Calculated properties

Formula & Symmetry & Functional & Calculated Eg [eV] \\
\hline
intermetallic Ag₂CdIn & Pmm2 & r2SCAN & 0.00 \\
intermetallic LaHfRh & P4/nmm & r2SCAN+rVV10 & 0.00 \\
tin selenide (Sn₅Se₇) & C2/m & HSE06 & 0.00 \\
CrSCl & Pmmn & HSE06 & 1.88 \\